Computed values

compound; symmetry; case; method; remark; result
zinc-blende GaP; F-43m; O on P's site next to interstitial H, charge +1, spin 1/2, about Cs symmetry, nucleus: P with 4 Ga at 2.35 to 2.36 Å, 5.82 Å from the atom with the most spin, mean of 2 alike; r2SCAN on HSE06 geometries; "this charge is never the stable one; the isotropic part lacks core polarization"; "³¹P isotropic hyperfine interaction a_iso 40.5 MHz; ³¹P dipolar HFC A_dip (A∥ = A_iso + 2A_dip) 5.94 MHz"
bare monoclinic HfO2(001); -; "Si atom (in C3H9Si; bonded to 3 C, and to O of the surface) of reacted SiHMe3 (split into C3H9Si (on Hf and O) and H (on Hf)), coverage 0.95 per nm²"; r2SCAN+rVV10; "the surface is metastable, as it has a lower form; other products may be lower"; "minimum Si–C bond length 1.85 angstrom; length of the longest silicon–carbon bond 1.88 angstrom; Si–O(surf) bond length 1.68 angstrom; height h above the top non-H atom of the adsorbate-free slab 1.6 angstrom"
amorphous Ga2O3; -; "O atom (bonded to 3 Ga; 3.61 Å from the defect) at interstitial H (charge +1; as a hydroxyl; nearest metals Ga at 2.5 Å, Ga at 2.5 Å, Ga at 2.7 Å, Ga at 2.9 Å and Ga at 3.1 Å)"; DFT-r2SCAN; "not checked against measurements; a learned potential made the glass; without the cell's charged background, about 0.2 eV higher per unit of positive charge; with the core hole its sign may differ"; "O 1s XPS binding energy shift (initial-state approximation) referenced to the mean of all O sites in the defect-free film 0.38 eV; initial-state O 1s core-level binding energy shift relative to the same atom in the defect-free structure 0.01 eV"
ordinary As-As bond with an additional hydrogen atom close to the interface between an Al2O3 overlayer and As-terminated In0.5Ga0.5As(001); -; 1.2 Å from interface 2 on the In0.5Ga0.5As side, bottom As-terminated In0.5Ga0.5As(001) surface in contact with Al2O3; TASK; "one site in one model; shallow levels aren't counted; the passivant doesn't stay bonded at the defect; includes a wider rearrangement of the stack"; "equilibrium trap charge state with the Fermi level at Ev of In0.5Ga0.5As 1 e; stable charge state for the Fermi level at the In0.5Ga0.5As conduction band minimum -1 e"
CH3CH2OH* + Cl* → CH3CH2O* + HCl* on Ir(111) (7.8 Cl/nm² precoverage); -; slab area 1.03 × 10⁻¹⁴ cm² per cell; optB88-vdW//rev-vdW-DF2; "the same calculation in rev-vdW-DF2 missed its lab check on clean surfaces' barriers; the layer rearranges into a higher form than its reference, and a lower one may exist; the barrier may be too high, as the path starts above the reactants' lowest state; the search may have missed a lower arrangement of the layer"; "Ea relative to separately adsorbed reactants 1.46 eV; activation energy of the reverse reaction from the separately adsorbed products 0.50 eV"
alpha-quartz SiO2; -; Hf–Ge defect pair (Hf_Si–Ge_Si), charge -1, spin 1/2, about C1 symmetry, nucleus: Hf with 5 O at 1.92 to 2.55 Å, part of the defect, 3.14 Å from the atom with the most spin; r2SCAN on HSE06 geometries; a lower, rearranged state exists; site spin magnetisation (Voronoi-cell integration) 0.002 electrons
cubic GaAs; -; He hopping between interstitial positions, path: the lowest for long-range travel, charge 0; DFT-r2SCAN; -; activation barrier for hopping 0.69 eV
reaction Ni(dmap)2* → Ni(CH3N(CH3)CH2C(CH3)O)(dmap)* + H* on Al/Ni-terminated NiAl(110) precovered with 21.9 Ni per nm²; -; 1.64 nm² cell, dmap: 1-dimethylamino-2-propoxide; harmonic transition-state theory on RPBE//rev-vdW-DF2; "may include the slab's own magnetism; may be too fast, as any rise to the separated fragments isn't counted"; "log₁₀ of the forward rate constant kf (s⁻¹) at 200 °C 5.5; log₁₀ of the forward rate constant kf (s⁻¹) at 300 °C 6.9; log₁₀ of the forward rate constant kf (s⁻¹) at 400 °C 7.9; reactive sticking coefficient at 300 °C (log10) -6.7"
reaction Zr(CH3)2Cp2* → Zr(cyclo[CCHCHCHCH])(CH3)2(Cp)* + H* on Si-terminated ZrSi2(021) (axes c < a < b); -; -; harmonic transition-state theory on r2SCAN+rVV10//rev-vdW-DF2; "the same calculation in rev-vdW-DF2 missed its lab check on barriers; a lower path, on which other bonds change too, may exist"; "log₁₀ of the forward rate constant kf (s⁻¹) at 200 °C -0.1; log₁₀ of the forward rate constant kf (s⁻¹) at 300 °C 1.9; log₁₀ of the forward rate constant kf (s⁻¹) at 400 °C 3.4; base-10 logarithm of the per-site reverse rate constant in s⁻¹ at 300 °C and unit coverages -5.1; reactive sticking coefficient at 300 °C (log10) -4.8"
breaking of the Si-N bond by H2F3⁻(aq) in SiN_x modeled as the cluster Si(NHSiH3)(NH2)2-NH2; -; associative pathway, 3 additional explicit waters, etchant concentration 1 mol/L; ωB97M-V/SMD//B3LYP-D4; "this method missed its lab check; the change with temperature is unreliable; ωB97M-V's Si-N barriers are far below those from measured etch rates"; "Gibbs free energy of activation ΔG‡ at 80 °C for the greatest climb from the reactants or any previously reached minimum 21.4 kJ/mol; log10 of the per-bond transition state theory rate in s⁻¹ at 80 °C in 1 M etchant 9.7"
Si3N4 capped with SiO2; -; "added P atom (bonded to 3 N at 1.70 to 1.76 Å; 2.1 Å into the amorphous Si3N4 from the interface) at a Si dangling bond (backed by three N) with P in place of the Si (charge 0; 2.1 Å into the amorphous Si3N4 from the interface) in a stack"; DFT-HSE06; one small model of the interface; q_IAO(P) in the ground state 0.99 e
tungsten carbide WC; P-6m2, #187; isostructural with WC, tensile axis [2-1-10], superposed isotropic pressure held at 4 GPa, remaining stresses relaxed, stress and strain with respect to the hydrostatically compressed crystal; DFT-PBEsol; -; "Cauchy stress at 15% tensile strain 59.9 GPa; Cauchy stress at 17.5% tensile strain 64.2 GPa; Cauchy stress at 20% tensile strain 67.0 GPa; Cauchy stress at 22.5% tensile strain 67.9 GPa; Cauchy stress at 23.8% tensile strain 67.8 GPa; Cauchy stress at 25% tensile strain 67.1 GPa"
amorphous indium-zinc oxide (1:5 In:Zn); -; "Zn atom (bonded to 4 O; 3.31 Å from the defect) at an O vacancy with one H 2.3 Å away (charge -1; as H on metal; the missing O was bonded to 1 In and 4 Zn; the metals nearest to the vacant site are Zn at 1.5 Å, Zn at 1.7 Å, Zn at 2.0 Å, Zn at 2.4 Å and In at 2.4 Å)"; DFT-r2SCAN; "such values missed their lab check; a learned potential made the glass; it may ionize in a larger cell; metals trap two of the electrons, and in HSE06 such forms are almost never as stable as charge +1"; "nuclear quadrupole coupling constant C_Q of ⁶⁷Zn -10.8 MHz; electric field gradient asymmetry parameter 0.46"
SiH4* + F* → SiH3* + HF* on Rh(111) (11.9 F/nm² precoverage); -; slab area 1.01 × 10⁻¹⁴ cm² per cell; harmonic transition-state theory on optB88-vdW//rev-vdW-DF2; "the same calculation in rev-vdW-DF2 missed its lab check on clean surfaces' barriers; it may split as it lands; a lower path, on which other bonds change too, may exist"; "log10 of the forward rate coefficient in s⁻¹ per surface site at 200 °C, for unit coverages of the reactants 2.4; log10 of the forward rate coefficient in s⁻¹ per surface site at 300 °C, for unit coverages of the reactants 4.1; log10 of the forward rate coefficient in s⁻¹ per surface site at 400 °C, for unit coverages of the reactants 5.3"
germanium interstitial (Ge_i) in the vicinity of the interface between HfO2/SiO2 and Si0.75Ge0.25(001) coherently strained to silicon; -; 0.9 Å into the Si0.75Ge0.25 from interface 4, the lower (001) face of Si0.75Ge0.25 against SiO2, bonded to 3 O at charge +2, bonded to 2 Si at charge -1; DFT-HSE06; "one site in one model; shallow levels aren't counted"; stable charge state across the Si0.75Ge0.25 band gap 0.00 e
amorphous InGaZnO_x (In/Ga/Zn molar ratio 5/1/3); -; "O atom (neighbours Zn at 1.91 Å (which has 4 O), Zn at 1.97 Å (4 O), In at 2.20 Å (4 O), In at 2.33 Å (4 O); 2.63 Å from the defect) at an O vacancy with one H 2.5 Å away (charge -1; as H on metal; the missing O was bonded to 3 In and 1 Zn; the metals nearest to the vacant site are In at 1.6 Å, In at 1.8 Å, Zn at 2.7 Å, In at 2.7 Å and In at 3.3 Å)"; LAK on r2SCAN geometries; "such values missed their lab check; a learned potential made the glass; metals trap two of the electrons, and in HSE06 such forms are almost never as stable as charge +1"; "¹⁷O quadrupole coupling C_Q (eQV_zz/h) 2.70 MHz; electric field gradient asymmetry parameter 0.63"
clean Si(100)-p(2×2) (buckled dimers) + 10.2 Cl/nm²; -; one impact of a neutral 25 eV Kr atom, normal incidence, aimed 0.1 Å from the highest Si atom, on a line passing 1.85 Å from an Cl 1.0 Å above the top and 0.10 Å from an Si at the top, slab at 0 K; r2SCAN molecular dynamics; one trajectory, not a mean; "kinetic energy of the remaining atoms at the end of the simulation (779 fs) 3.64 eV; rise in the system's potential energy when the run ends at 779 fs 7.42 eV; accumulated damping loss E_damp to the surrounding solid at the last time step (t = 779 fs) 11.67 eV"
amorphous gallium-zinc oxide (1:1 Ga:Zn); -; O atom (neighbours Ga at 1.84 Å (which has 4 O), Zn at 1.92 Å (4 O), Zn at 2.01 Å (4 O)), melt-quench model no. 6, without defects, 1 eV smearing, energy calibration from the experimental ZnO peak position; r2SCAN with a full core hole; "not checked against measurements; a learned potential made the glass"; "O K-edge absorption cross section at the 1st of 2 peaks 0.89 Mb; σ_abs at O K-edge peak 2 of 2 1.13 Mb"
the aqueous cleavage of the Si-H bond of Si(SiH3)3-H (a cluster model of silicon) by OH⁻; -; 6 further explicit waters, etchant at 1 mol/L, associative path; LC-ωPBE-D3(BJ)/SMD//B3LYP-D4; "this method missed its lab check; the change with temperature is unreliable"; log10 of the per-bond transition state theory rate in s⁻¹ at 80 °C in 1 M etchant -1.2
shorted Hf0.5Zr0.5O2-based FeCAP (Pca21 phase, (111) orientation) with Rh(111) electrodes; -; 6 cation planes thick, ordered alloy, fcc Rh strained to fit the film, abrupt single-domain model, polarization counted from cubic fluorite, with 1 O added for each outermost cation at its top interface, polarized away from the top interface; RPBE on r2SCAN+rVV10 geometries; "not checked against measurements; includes any change in the interface's reconstruction"; uncorrected ΔEox (stoichiometric → oxidised interface, vs. O2 at 0 K) -0.97 eV per O added
titanium aluminum carbide Ti2AlC; P63/mmc, #194; Cd in an interstitial position; optB86b-vdW on r2SCAN geometries; "not checked against measurements; it pushes an atom of Al off its site"; E_sol(Cd) vs. bulk Cd 1.50 eV
AlSb (F-43m) with 6.25% of the Al atoms replaced by Zn (1.1×10²¹ cm⁻³); -; without spin-orbit coupling, r2SCAN+rVV10 cell size and shape kept as before doping, periodically spaced neutral dopants; TASK on r2SCAN geometries; not checked against measurements; Fermi level position below the valence band maximum of the undoped host at the same hole concentration with a jellium background 0.283 eV
amorphous indium-gallium oxide (2:1 In:Ga); -; "In atom (with a share of the trapped electrons; neighbours O at 2.07, 2.12 and 2.22 Å; nearest metal In at 2.86 Å; 3.28 Å from the defect) at interstitial H (charge -1; as a hydroxyl; nearest metals In at 2.6 Å, In at 2.6 Å, In at 2.8 Å, In at 2.9 Å and In at 3.3 Å)"; LAK ΔSCF on r2SCAN geometries; "not checked against measurements; a learned potential made the glass; metals trap two of the electrons, and in HSE06 such forms are almost never as stable as charge +1; without the cell's charged background, about 0.2 eV higher per unit of positive charge"; In 3d BE shift vs. mean In BE of the defect-free film -0.60 eV
one oxygen atom introduced into the amorphous Hf41Si11N48 structure; -; single cell, lowest-energy site, Hf neighbors at 2.05, 2.05 and 2.18 Å, no ZPE; PBEsol on rescaled r2SCAN geometries; "not checked against measurements; a most stable site has a host atom moved to another place, and a lower one may have been missed; a learned potential made the glass"; energy of solution per solute atom at the most favorable site with respect to gas-phase triplet O2 -5.32 eV
Si-doped layered hexagonal AlN with charge-compensating cation vacancies (Si on 6.25%, vacancies on 2.08% of cation sites), layers held flat; -; on a wurtzite-phase (0001) template at +1% epitaxial strain, single quasirandom Al44Si3N48 supercell; DFT-r2SCAN; not checked against measurements; energy relative to the wurtzite film 344.0 meV per formula unit
Ti2AlN; P63/mmc; O trapped at a vacancy of Al, O next to 3 Ti, including the vacancy's formation, O taken from O2 gas, removed Al referred to the pure element; r2SCAN+rVV10 on rescaled r2SCAN geometries; not checked against measurements; "solution energy without ZPE correction -1.20 eV; energy of solution corrected for zero-point vibrations using r2SCAN frequencies -1.17 eV"
a 3-atom W cluster on hydroxylated α-Al2O3(0001), with 15.3 bridging OH per nm²; -; lowest form found, unreacted with the surface; r2SCAN+rVV10; "this method missed its lab check; the intact adatom is only metastable; rests on an intact structure that is metastable against reacting with the surface; the flat form isn't level"; −E_form per atom of the adsorbed cluster, relative to isolated adatoms (positive = stable) 2.65 eV
AlN in the flat-layer P6_3/mmc-type hexagonal structure (planarity imposed), with Ca on 8.33% and Ti on 8.33% of cation sites; -; on a wurtzite-phase (0001) template at 0% epitaxial strain, single quasirandom Al40Ca4Ti4N48 supercell; r2SCAN+rVV10; not checked against measurements; "a-axis length 3.180 angstrom; lattice parameter c 4.472 angstrom"
P42/mnm phase of SnO2 in which lead substitutes for 2.08% of the tin atoms (5.7×10²⁰ dopants per cm³); -; non-SOC calculation, ordered array of neutral impurities, host at its undoped r2SCAN lattice constants; DFT-r2SCAN; not checked against measurements; rms electron–defect scattering matrix element of the dopant multiplied by supercell volume Ω, for q = 0.57 Å⁻¹ at 1.07 eV from the conduction band edge 170 eV Å³
bixbyite (Ia-3) Y2O3 with a hydroxylated (111) face carrying bridging OH at an areal density of 3.1 nm⁻²; -; "C atom (in C2H5Zn; bonded to 3 H and C) of the adsorbed product of the step O-H* + ZnEt2 → O-ZnEt* + C2H6, surface coverage 0.52 nm⁻²"; PBEsol ΔSCF on r2SCAN+rVV10 geometries; "not checked against measurements; the product may have lower forms"; C 1s binding energy shift vs. C bonded to 3 H and C in gas-phase DEZ -1.46 eV
gas-phase protolysis Rh(Me-amd)(CO)2 + N2H4 → Rh(NH2NH)(CO)2 + HMe-amd; -; HMe-amd: N,N'-dimethylacetamidine, Me-amd: N,N'-dimethylacetamidinate; PW6B95-D3(BJ)//ωB97X-D3(BJ); the same calculation in ωB97M-V missed its lab check on transition metals' reaction enthalpies; ΔH_rxn at 298 K 35.0 kJ/mol
hafnium zirconium oxide HfZrO4; Pc, #7; Sr–N defect pair (Sr_Hf–N_O), polar orthorhombic phase, Hf and Zr in alternate (001) planes, charge +2, spin 1/2, on the O site with 2 Hf and 1 Zr at a mean 2.11 Å, about C1 symmetry, nucleus: Zr with 7 O at 2.05 to 2.44 Å, 3.3 Å from the atom with the most spin; r2SCAN on HSE06 geometries; "the isotropic part is numerically unsure by about 3 MHz; the isotropic part lacks core polarization; in a test radical the isotropic part was over 25% off the all-electron value"; a_iso(⁹¹Zr) -14.4 MHz